Calculations on Sc2TiGeO7 in Cm, monoclinic with LDA yield a volume per atom of 12.3 A^3/atom.
Calculations on Sr2Hf2ZrO8 in C2/m, monoclinic with MACE-MPA-0 (machine-learned potential) yield a formation energy per atom of -3.50 eV atom⁻¹.
Calculations on KNbSe3 in Amm2, orthorhombic with HSEsol yield a calculated bandgap energy of 0.00 eV.
Calculations on Mg2AuNi in P4/mmm, tetragonal with TPSS yield a density of states within about 0.2 eV of the Fermi energy of 0.463 states/eV per atom and a ⟨v_F⟩ of 6.981 10⁵ m/s.
Calculations on Ta3NbSe8 in R-3m, rhombohedral with rVV10 (remark: without LO-TO splitting) yield an ω_max(Γ) of 267 cm⁻¹.
Calculations on gamma-titanium aluminide with r2SCAN+rVV10 yield a volume per atom of 16.0 A^3/atom.
With PBEsol, we obtain for Ga2Al3P5 in R3m, rhombohedral (2 GPa) (remark: without LO-TO splitting) an ω_max(Γ) of 473 cm⁻¹.
With HSE06, we obtain for SrAu2ZnSn in I-4m2, tetragonal a lowest optical phonon frequency at Γ (imaginary shown as negative) of 43.75 cm⁻¹.
With r2SCAN, we obtain for Nb2Ni in I4/mcm, tetragonal a density of states within about 0.2 eV of the Fermi energy of 1.095 states/eV per atom, a ħω_p (directional average) of 3.926 eV, a basal-plane Drude plasma energy ħω_p of 3.683 eV, an ω_p ∥ c of 4.372 eV, a bulk resistivity × MFP, directional mean of 9.386 10⁻¹⁶ Ω m² and a product of resistivity and electron mean free path in the ab plane of 10.36 10⁻¹⁶ Ω m².
As measured, CoSi2 (Fm-3m) has a Debye temperature of 520 K (calorimetric, low-temperature specific heat). Calculations on fluorite-type cobalt disilicide with r2SCAN yield a polycrystalline longitudinal sound velocity of 7.867 km/s, a S-wave velocity of the polycrystalline material of 4.117 km/s and a Debye temperature from elastic constants of 590.8 K.
With r2SCAN+D3(BJ), we obtain for Sr2AgAuAsPO8 in Amm2 a calculated bandgap energy of 1.52 eV.
With vdW-DF2, we obtain for Mg3Cd3Se5Te in P3m1, trigonal a G_VRH of 14.10 GPa, a Young's modulus E in the Hill approximation of 37.65 GPa, a c11 of 58.32 GPa, a c12 of 30.27 GPa, a c13 of 24.75 GPa and a c33 of 67.26 GPa.
With BEEF-vdW, we obtain for HfTiSe2Te2 in Pm a volume per atom of 28.2 A^3/atom.
With MACE-MPA-0 (machine-learned potential), we obtain for Zr6Ga2FeN3 in C2/m, monoclinic a volume per atom of 15.9 A^3/atom.
With LDA (VWN), we obtain for Cu10AgAu in C2/m, monoclinic a density of states within about 0.4 eV of the Fermi energy of 0.305 states/eV per atom.
With PBEsol, we obtain for YNi2Cu4 in I4/mmm, tetragonal a c33 of 270.0 GPa, a c44 of 50.33 GPa, a Poisson's ratio (Hill) of 0.337, a polycrystalline longitudinal sound velocity of 5.118 km/s, a S-wave velocity of the polycrystalline material of 2.538 km/s and a Debye temperature from elastic constants of 359.9 K.
With PBEsol, we obtain for Ga2Al3P3As2 in Imm2, orthorhombic a formation energy per atom of -0.45 eV atom⁻¹.
With DD-RSH-CAM, we obtain for GaAlN2 in I-42d (+2.4% biaxial strain in the (100) plane) a calculated E_g (direct) of 4.473 eV.
With PET-MAD-S 1.6 (machine-learned potential), we obtain for Ti3VAl2N2 in P3m1 a lowest optical phonon frequency at Γ (imaginary shown as negative) of 106.8 cm⁻¹.
Calculations on GaAl2As2Sb in Imm2 with r2SCAN yield a lowest optical phonon frequency at Γ (imaginary shown as negative) of 78.49 cm⁻¹, an orientation-averaged phonon thermal conductivity at 300 K of 35.16 W/(m·K) and a lattice thermal conductivity (κ_xx + κ_yy + κ_zz)/3 at 300 K with one isotope per element of 35.77 W/(m·K).
With BLYP, we obtain for AuGeAs2 in C2/m, monoclinic (10 GPa) a volume per atom of 19.9 A^3/atom.
With r2SCAN, we obtain for Hf2PdSi2 in Immm, orthorhombic (4.5 GPa) (remark: without LO-TO splitting) an ω_max(Γ) of 481 cm⁻¹.
With HSE06, we obtain for Zn6S5Te in Cm, monoclinic (uniaxial [010] strain of +2%, laterally clamped) an average nearest-neighbor distance of 2.378 Å, a minimum first-shell coordination distance d_min of Zn of 2.327 Å and a longest Zn bond length in the first coordination shell of 2.606 Å.
With LAK, we obtain for Pd2Ni2GeSi in P4mm, tetragonal a density of states within about 0.2 eV of the Fermi energy of 0.161 states/eV per atom.
Calculations on Ge2BiSbS5 in R3m with rVV10 yield a bulk modulus of 37 GPa.
With rev-vdW-DF2, we obtain for Li2Bi2O2SSe in P4mm (remark: doubtful) a directionally averaged hole effective mass (harmonic mean) of 0.781 mₑ.
Calculations on Ga4N2PAs in Pmm2, orthorhombic with TM (remark: doubtful: the cell isn't fully relaxed) yield a volume per atom of 15.9 A^3/atom.
With r2SCAN, we obtain for Ta2Mo4C3N3 in P3m1, trigonal a bulk resistivity at room temperature of 29.1 uOhm cm.
With WC, we obtain for Hf3Ru2Cu in P4/mmm, tetragonal (remark: doubtful: it includes the strain energy of another functional's geometry) a formation energy per atom of -0.56 eV atom⁻¹.
Calculations on SrAg2SnGe in Imm2 with r2SCAN yield a formation energy per atom of -0.34 eV atom⁻¹.
Calculations on GaAl2P3 in I-4m2, tetragonal with HSE06 yield a calculated E_g (direct) of 2.622 eV.
With r2SCAN, we obtain for MgSiN2 (magnesium silicon nitride) in Cm, monoclinic a formation energy per atom of -1.22 eV atom⁻¹.